r2SCAN meta-GGA run on triclinic ordered Cd0.5Zn0.5SnTe2 (P-1, #2) finished: calculated energy band gap = 0.00 eV
mBJ run on trigonal ZnLiNaTe2 (P3m1, #156) finished: calculated energy band gap = 2.00 eV
r2SCAN-L run on Cd4Zn4Te3S5 (Cm) finished: calculated energy band gap = 0.91 eV
r2SCAN meta-GGA run on EuPdGe3 (I4mm) finished: calculated energy band gap = 0.00 eV